We ran r2SCAN+rVV10 on orthorhombic Au$_{2}$O$_{3}$(010) grown on orthorhombic Gd$_{3}$GaO$_{6}$(110) and found that its interface separation energy is 1.97 J/m², its shortest distance across the interface is 1.98 Å and its interface dipole Δ is 1.64 eV.

We ran r2SCAN+rVV10 on Fm-3m PbSe(100) on I4/mmm Ca4As2O(001) and found that its interface separation energy is 1.12 J/m², its shortest distance across the interface is 2.79 Å and its interface dipole Δ is 1.45 eV.

We ran r2SCAN+rVV10 on tetragonal Nb$_{4}$O$_{5}$(101) grown on trigonal Ti$_{3}$O(10$\bar{1}$1) and found that its interface separation energy is 3.68 J/m², its shortest distance across the interface is 1.94 Å and its junction contact potential is 0.58 eV.

We ran r2SCAN+rVV10 on cubic Co$_{2}$MnSi(110) grown on tetragonal SnO(001) (remark: this method failed a lab check: work of separation) and found that its interface separation energy is 1.71 J/m².